Calculated properties

1. Mg6Rh2Au in P-3m1: r2SCAN states at the Fermi level 0.45 per eV per atom
2. Co5W in P-62m: r2SCAN sizes of spin moments (with spin-orbit coupling, W) 0.36 μB, net spin moment (with spin-orbit coupling) 6.40 μB per formula unit
3. BiZrMg6 in Amm2: r2SCAN colour CIELAB (L*) 83, colour CIELAB (a*) 2, colour CIELAB (b*) -1, colour CIELAB (C*) 2
4. Ag3SiS4 in Pmn21: r2SCAN nearest neighbours (Si–S) 2.12 Å, nearest neighbours (Ag–S) 2.49 Å
5. AlTi in Pmma: r2SCAN interband ε2 (0.5 eV) 66, interband ε2 (0.75 eV) 35, interband ε2 (1 eV) 29, interband ε2 (1.25 eV) 29, interband ε2 (1.5 eV) 21, interband ε2 (2 eV) 21
6. RuZn2Cl8 in P-1: r²SCAN+rVV10 mean electron mass 11.00 m_e
7. Al3Ba3Si2 in Cmcm: r2SCAN energy of formation -0.39 eV/atom
8. SnI3Cl in P21: r²SCAN+rVV10 mean Bader basin volume (Sn) 20.7 Å³, mean Bader basin volume (I) 52.0 Å³, mean Bader basin volume (Cl) 38.3 Å³
9. K2SiO3 in Cmce: HSE06 calculated least direct gap 6.08 eV, calculated band gap with spin-orbit coupling 6.08 eV
10. CoMgBaF6 in C2/c: HSE06 sizes of the largest moments within atomic spheres (Co) 2.65 μB
11. Zn2RuY in Pnma: r2SCAN interband ε2 (0.5 eV) 77, interband ε2 (0.75 eV) 42, interband ε2 (1 eV) 40, interband ε2 (1.25 eV) 38, interband ε2 (1.5 eV) 27, interband ε2 (2 eV) 19
12. Hg3Tl2F8 in C2/m: r2SCAN hole mass (at 16° from a) 3.5 m_e, hole mass (at 16° from the normal to the ab plane) 4.2 m_e, hole mass (along b) 5.0 m_e
13. Ag4BaAs3 in P4/mmm: r2SCAN colour CIELAB (L*) 65, colour CIELAB (a*) -1, colour CIELAB (b*) -6, colour CIELAB (C*) 6
14. Co8MnHf3 in R3m: r2SCAN mean Bader basin volume (Hf) 13.4 Å³, mean Bader basin volume (Mn) 12.7 Å³, mean Bader basin volume (Co) 13.3 Å³
15. NbZr2C3 in Pnma: r2SCAN volume 12.4 Å³/atom
16. ScNaKF5 in C2/c: r2SCAN hole mass (along b) 9.2 m_e, hole mass (at 6° from a) 21 m_e